Computed values

Calculations on I/Rh(111) (EtCp precoverage 1.9 nm⁻²) (simulation cell of 1.57 nm² in the surface plane) with optB88-vdW//rev-vdW-DF2 (remark: the same calculation in rev-vdW-DF2 missed its lab check on clean surfaces) yield an E$_{ad}$ (negative = bound) of -3.24 eV.
Calculations on the reaction Hf(NH3)Br3* → Hf(NH2)Br3* + H* on Hf/N-terminated HfN(100) with rev-vdW-DF2 (remark: this method missed its lab check; the barrier may be too low, as DFT didn't follow the whole path) yield an E$_{a}$ from the adsorbed reactant of 0.30 eV.
Calculations on the reaction Ir(CH2CHCHCH2)(Cp)* → Ir(CH2CHCHCH2)* + (Cp)* on Ir(111) precovered with 5.6 CO per nm² (1.61 nm² cell) with rev-vdW-DF2 (remark: this method missed its lab check on clean surfaces' barriers; the saddle is mainly another motion than the bond's breaking; the clean surface's value is doubtful) yield a transition-state destabilization relative to the clean surface, both energies referenced to the gas (positive = less stable) of 0.23 eV.
With rev-vdW-DF2, we obtain for the reaction TiCpCl3(g) → 1/4 TiC(s) + 7/2 C(s) + 3/4 TiCl4(g) + 5/4 CH4(g) (remark: this method missed its lab check, putting depositions too far uphill) a ΔE$_{rxn}$ (electronic) of -1.52 eV, a Gibbs free energy change at 200 °C for gaseous reactants and products each at 1 bar of -2.09 eV, a Gibbs free energy change at 300 °C for gaseous reactants and products each at 1 bar of -2.19 eV and a Gibbs free energy change at 400 °C for gaseous reactants and products each at 1 bar of -2.29 eV.
With transition-state theory on r2SCAN+rVV10, we obtain for a single Co adatom on graphene under 1.5% of biaxial tension (remark: this method missed its lab check on barriers; functionals disagree on its spin; only a scale, as the barrier is under 3 kT) a hopping rate per path in the easiest direction at 250 °C of 4.7e+11 s⁻¹ and a hopping rate per path in the easiest direction at 400 °C of 8.1e+11 s⁻¹.
With HSE06 on r2SCAN geometries, we obtain for a Zn atom (bonded to 4 O; to 5 O without the defect; 2.25 Å from the defect) at an O vacancy (charge +2; the missing O was bonded to 4 Zn; nearest metals Zn at 2.2 Å, Zn at 2.5 Å, Zn at 2.6 Å, Ga at 3.3 Å and Ga at 3.6 Å) in amorphous mixed oxide of indium, gallium and zinc in the atomic proportions 1:1:2 (remark: such values missed their lab check; a learned potential made the glass; the sign means little, as η is near 1) a ⁶⁷Zn NMR quadrupolar coupling parameter C_Q of -27.5 MHz.
Calculations on the complex formed by an interstitial H atom and substitutional Zn on the In site (H$_\text{i}$–Zn$_\text{In}$) in bixbyite indium sesquioxide [Ia$\bar{3}$, cubic] (at the In site with 6 O neighbors (average distance 2.19 Å), spin moment 1 μB in the +1 charge state and 0 μB in the 0 charge state, with the 0 charge state in a metastable structure) with HISS + one-dimensional multiphonon theory with HSE06 coupling (remark: the carrier changes its orbital on the way; other routes probably dominate; such values missed their lab check badly, and real capture can be far faster) yield a direct multiphonon electron capture cross-section at room temperature, charge state +1 of 1.1e-18 cm².
Calculations on the complex formed by substitutional Ti on the Mg site and substitutional Li on the Mg site (Ti$_\text{Mg}$–Li$_\text{Mg}$) in magnesia (charge +1, atom: Ti with 6 O at 1.93 to 2.06 Å, part of the defect) with HSE06 ΔSCF on r2SCAN geometries (remark: such values missed their lab check, which had only other elements) yield a Ti 2p BE shift referenced to the titanium-on-magnesium defect with charge +2 of -0.50 eV.
Calculations on substitutional H on the P site (H$_\text{P}$) in InAlP$_{2}$ [P$\bar{4}$m2, tetragonal] with HSE06 hybrid DFT yield a (2+/0) thermodynamic transition level above the valence band edge of 0.77 eV, a (2+/0) thermodynamic transition level below the conduction band edge of 1.49 eV, a (0/-) thermodynamic transition level above the valence band edge of 1.72 eV and a (0/-) thermodynamic transition level below the conduction band edge of 0.54 eV.
Calculations on the complex formed by an interstitial H atom and substitutional Al on the Sc site (H$_\text{i}$–Al$_\text{Sc}$) in cubic scandium(III) oxide (+1 charge state, on the 6-fold coordinated Sc site (Sc–O = 2.12 Å)) with r2SCAN meta-GGA yield a Bader atomic charge at a single O site (distance to defect centre: 1.1 Å) of -1.48 e, a Bader atomic charge at a single O site (distance to defect centre: 1.8 Å) of -1.46 e, a Bader atomic charge at a single O site (distance to defect centre: 2.1 Å) of -1.46 e, a Bader atomic charge at a single O site (distance to defect centre: 2.4 Å) of -1.46 e, a Bader atomic charge at a single O site (distance to defect centre: 2.6 Å) of -1.47 e and a Bader atomic charge at a single Sc site (distance to defect centre: 2.7 Å) of 2.07 e.
Calculations on the solute W on the (0001) surface of ruthenium metal [P6$_{3}$/mmc, hexagonal] (unreconstructed vicinal (01$\bar{1}$9) surface with alternating A and B steps, mean terrace width 10.5 Å, W substituting for an edge Ru atom of the close-packed B step (triangular microfacet), one W per 8.1 Å of step length) with RPBE on rescaled PBEsol geometries yield a local magnetic moment on W of 0.0 μB.
With HSE06 + one-dimensional multiphonon theory, we obtain for the complex formed by an interstitial H atom and substitutional S on the As site (H$_\text{i}$–S$_\text{As}$) in gallium(III) arsenide (total magnetization (μB): 0 for q = +2, 1 for q = +1, metastable minimum for q = +1) (remark: one charge is never the lowest (negative U); the pair isn't bound at some charges; from an extrapolated curve; such values missed their lab check badly, and real capture can be far faster) a direct multiphonon electron capture cross-section at room temperature, charge state +2 of 3e-13 cm², a direct multiphonon electron capture cross-section at 150 K, charge state +2 of 5.9e-13 cm², a direct multiphonon electron capture cross-section at 450 K, charge state +2 of 1.9e-13 cm², an electron trapping coefficient at room temperature via direct multiphonon emission, trap charge state +2 prior to capture of 1.4e-05 cm³/s and an activation energy of the electron capture cross-section near 300 K, charge state +2 of -0.03 eV.
Calculations on α-Ga$_{2}$O$_{3}$ (R-3c) with 1.56 at.% of the Ga sublattice occupied by Ce (6.5×10^20 cm^-3) (neutral dopants on a regular lattice, r2SCAN cell of the dopant-free crystal, SOC off) with LAK on r2SCAN geometries (remark: the same calculation in HSE06 missed its lab check; dopant states pin the Fermi level, so the carrier count is an estimate) yield an optical effective mass along the c axis (undoped host, rigid bands, same electron concentration) of 0.295 m0 and an optical effective mass normal to c of the undoped host at the same electron density in the rigid-band approximation of 0.284 m0.
Calculations on vanadium (V, which isn't a vacancy) on Si's site in Si2N2O [Cmc21] (in its lowest form at each charge) with r2SCAN meta-GGA (remark: not checked against measurements) yield an Ω$_{rel}$ for q = +1 with E$_{F}$ at the valence-band maximum of 2.4 Å3, a relaxation volume in charge state +1 with the Fermi level at the conduction band minimum of 13.0 Å3, a strain derivative of the defect formation energy, dE_f/dε, for biaxial tension in the (001) plane, q = +1, E$_{F}$ at the VBM of -38 meV/% and a ∂E$_{form}$/∂ε for [100] uniaxial loading with free lateral relaxation, tensile strain positive, charge +1, Fermi energy at the VBM of -15 meV/%.
With r2SCAN+rVV10, we obtain for the band of the symmetric C-H stretch of CH3 bonded to Si (2 modes per cell) at the reacting site after the step O-H* + SiMe3(OMe) → O-SiMe2(OMe)* + CH4 on OH-terminated amorphous SiO$_{2}$ (4.1 OH nm⁻²) (lateral cell size 1.5 nm²) (remark: such values missed their lab check in r2SCAN+rVV10; one small patch, and a learned potential made the glass; the product may have lower forms) a lowest harmonic frequency in the band of 3021 cm⁻¹ and a maximum harmonic wavenumber among the band's modes of 3027 cm⁻¹.
Calculations on an N dangling bond (backed by two Si) near the interface of Si3N4 on Si(001) (1.6 Å into the amorphous Si3N4 from interface 1, total charge +1, reaction: N-H → bare N + H in a nearby bond) with HISS (remark: one path at one site in one model; the bonds that change differ from those named; a carrier stays in the bands, so the reacting atoms have another charge; not checked against measurements) yield a forward reaction barrier of 2.65 eV.
Calculations on Ta diffusion by exchange with a vacancy in OsAl [Pm$\bar{3}$m, cubic] (substitutional on the Al site, paired with an Al vacancy, chemical potentials limited by the elemental phases or spontaneous vacancy formation, competing compounds neglected) with PBEsol on r2SCAN geometries (remark: the same calculation in r2SCAN missed its lab check; diffusion in real samples may be far faster) yield an Os-rich activation energy for diffusion via equilibrium vacancies of 7.26 eV and an Al-rich activation energy for diffusion via equilibrium vacancies of 7.96 eV.
Calculations on F on O's site next to N on O's site in alpha-Al2O3 [R-3c] (charge -1, spin 1/2, about C1 symmetry, nucleus: O with 4 Al at 1.86 to 1.90 Å, 1.87 Å from the atom with the most spin) with DD-PBE0 on HSE06 geometries (remark: this charge is never the stable one; the sign means little, as η is near 1) yield a ¹⁷O quadrupole coupling constant of -2.00 MHz.
With HISS, we obtain for a near-interface V_O–N defect in an a-Al$_{2}$O$_{3}$/ML WSe$_{2}$ stack (1.7 angstroms inside the Al$_{2}$O$_{3}$ (amorphous) from interface 1) (remark: one site in one model; one charge is only metastable; the same calculation in HSE06 missed its lab check) an energy separation from the monolayer WSe$_{2}$ VBM up to the (+1/0) transition level of -0.26 eV and an energy separation from the monolayer WSe$_{2}$ VBM up to the (0/-1) transition level of -0.12 eV.
Calculations on γ-InSe (R3m) with Si on 6.25% of the In sites (1.1×10²¹ cm⁻³) (bulk layered crystal, periodic array of neutral dopants, site beside 3 Se and 1 In (in its layer's upper half, along z), at the undoped r2SCAN+rVV10 lattice, site symmetry 3m) with r2SCAN+rVV10 (remark: not checked against measurements; another form is close in energy, and other methods may prefer it) yield a mean radius R$_{1}$ of the first coordination shell of Si of 2.446 Å, a minimum nearest-neighbor bond length d$_{min}$ of Si of 2.368 Å, a largest first-shell Si–neighbor separation of 2.682 Å, an off-centre displacement of silicon of 0.13 Å and a mean radius R$_{1}$ of the replaced atom's first coordination shell in the dopant-free host of 2.680 Å.
With GGA-PBEsol, we obtain for an ordered alloy with Be on 1 of 16 Mo sites in molybdenum [Im$\bar{3}$m, cubic] (neutral Mo$_{15}$Be supercell, space group Pm-3m, uniaxial tension along [100], transverse stresses relaxed) a σ$_{true}$ at 1% tensile strain of 3.40 GPa, a σ$_{true}$ at 2.5% tensile strain of 8.13 GPa, a σ$_{true}$ at 5% tensile strain of 15.0 GPa, a σ$_{true}$ at 7.5% tensile strain of 20.5 GPa, a σ$_{true}$ at 10% tensile strain of 24.4 GPa and a σ$_{true}$ at 11.2% tensile strain of 25.2 GPa.
With PBEsol ΔSCF on HSE06 geometries, we obtain for a Si atom (bonded to 4 O at 1.57 to 1.77 Å; 2.7 Å from the defect's centre; 5.1 Å into the amorphous SiO2 from the interface) at an O vacancy with added H (charge +3; 4.6 Å into the amorphous SiO2 from the interface) in a stack of SiO$_{2}$ on InGaZnO$_{4}$ (both amorphous, model 2) (remark: atoms' shifts narrowly missed their lab check; one small model of the interface; includes a wider rearrangement of the stack; atoms move off their sites; the passivant doesn't stay bonded at the defect; the frozen core made Si's shifts 12% too large in test molecules) a Si 2p core-level shift with respect to the mean binding energy in the interior of a-SiO$_{2}$ without the defect of 2.08 eV, an initial-state component of the Si 2p binding-energy shift, referenced to the average peak position inside the pristine a-SiO$_{2}$ of 2.22 eV and a final-state term in ΔE$_{B}$(Si 2p), taking the interior mean of the defect-free amorphous SiO$_{2}$ as zero of -0.14 eV.
Calculations on cleavage on the (111) plane of BeSe [F-43m] (with a stepped cut in a cell of 7.31 × 7.31 Å at 60°) with r2SCAN meta-GGA (remark: not checked against measurements; may depend on the slab's thickness) yield a Griffith work of fracture after relaxation (both fracture surfaces together, lowest-energy structure identified by r2SCAN) of 1.594 J m⁻².
Calculations on the reaction 7/2 [Al(N(CH3)2)3]2(g) + ZrI4(g) → ZrAl3(s) + 4 Al(N(CH3)2)2I(g) + 13 CH3NCH2(g) + 13/2 H2(g) with rev-vdW-DF2 (remark: this method missed its lab check, putting depositions too far uphill) yield a ΔE$_{rxn}$ (electronic) of 24.50 eV, a Gibbs free energy change at 200 °C for gaseous reactants and products each at 1 bar of 7.31 eV, a Gibbs free energy change at 300 °C for gaseous reactants and products each at 1 bar of 4.25 eV and a Gibbs free energy change at 400 °C for gaseous reactants and products each at 1 bar of 1.19 eV.
Calculations on an isolated slab of 10 cation layers cleaved from bulk rutile TiO$_{2}$ (P42/mnm) along the (001) plane (2×2 cell of 84 Å² with 2 (O → 2 Cl) exchanges per face) with r2SCAN on r2SCAN+rVV10 geometries (remark: not checked against measurements) yield a specific surface energy (mean of both faces, relative to the crystal and free HCl and H2O at 0 K) of 0.81 J m⁻², a ΔE per O → 2 Cl exchange vs. the bare slab (HCl in, H$_{2}$O out, negative if favorable) of -1.633 eV and a magnitude of the vacuum potential step across the slab of 0.01 eV.
Calculations on an O atom (bonded to 4 In; 3.60 Å from the defect) at an O vacancy (charge 0; the missing O was bonded to 3 In and 1 Zn; nearest metals In at 2.0 Å, In at 2.2 Å, In at 2.5 Å, Zn at 3.3 Å and In at 3.5 Å) in non-crystalline In-Zn oxide of metal composition In:Zn = 5:1 with HSE06 on r2SCAN geometries (remark: such values missed their lab check; a learned potential made the glass; it may ionize in a larger cell) yield a NQCC C_Q for ¹⁷O of 1.94 MHz.
Calculations on the reaction Co(Me-amd)2(g) + 6 SiH2Cl2(g) → CoSi2(s) + 4 SiHCl3(g) + 2 C2H2(g) + 4 HCN(g) + 9 H2(g) (Me-amd: N,N'-dimethylacetamidinate) with rev-vdW-DF2 (remark: this method missed its lab check, putting depositions too far uphill) yield a ΔE$_{rxn}$ (electronic) of 9.28 eV, a Gibbs free energy change at 200 °C for gaseous reactants and products each at 1 bar of 0.33 eV, a Gibbs free energy change at 300 °C for gaseous reactants and products each at 1 bar of -1.18 eV and a Gibbs free energy change at 400 °C for gaseous reactants and products each at 1 bar of -2.72 eV.
With r2SCAN ΔSCF on r2SCAN+rVV10 geometries, we obtain for a Cl atom (bonded to Si, and to Ta of the surface; Cl-Si 2.28 Å, Cl-surface Ta 2.62 Å; one of 2 alike) of intact adsorbed Si2Cl6 on clean, distorted cubic TaN(100) surface (coverage = 0.65/nm2) (remark: its lab check passed, but had no case like this; the thin slab distorts; the surface is metastable, as it has a lower form; partly dissociated, with a bond stretched by over 18%; the slab is probably too thin, so it may be 0.4 eV off) a Cl 2p3/2 core-level binding energy relative to E$_{F}$ (calibrated against one experimental peak) of 199.96 eV.
With GGA-PBEsol, we obtain for the band of the rock of CH3 bonded to N (the lower in wavenumber of 2 such; one mode per cell) at the reacting site after the step N-Hf(NH2)(NEtMe)2* + NH3 → N-Hf(NH2)2(NEtMe)* + HNEtMe (earlier: Hf(NEtMe)4 binds at N-H and loses NEtMe as HNEtMe, then NH3 replaces the grafted group's NEtMe with NH2, releasing HNEtMe) on β-Si$_{3}$N$_{4}$(0001) with NH$_{2}$ and NH coverages of 6.0 and 6.0 nm⁻² (lateral cell size 1.5 nm²) (remark: not checked against measurements; the product may have lower forms; rough, from few k-points) a sum of the two in-plane components of the infrared intensity per cell of 1.1 km/mol.
With PBEsol at r2SCAN's lattice, we obtain for the complex formed by a C interstitial and substitutional S on the C site (C$_\text{i}$–S$_\text{C}$) in 4H-carborundum [P6$_{3}$mc, hexagonal] (4H polytype, charge +1, C1 symmetry, local vibrational mode: the highest of 2 found about its light atoms, mainly a stretch of C-C) a harmonic frequency ω of 1382 cm⁻¹.
With ωB97M-V//ωB97X-D3(BJ), we obtain for the gas-phase dissociation ScCl2(NEt2) → ScCl(NEt2) + Cl (remark: not checked against measurements) a bond dissociation energy at 0 K of 5.30 eV.
Calculations on K diffusion by exchange with a vacancy in ruthenium monosilicide [Pm$\bar{3}$m, cubic] (Ru-site substitutional–vacancy pair, vacancy also on the Ru site) with RPBE on r2SCAN geometries (remark: not checked against measurements; may not be converged with the cell's size) yield an E$_{b}$(solute–vacancy), with E$_{b}$ > 0 for attraction of 0.44 eV.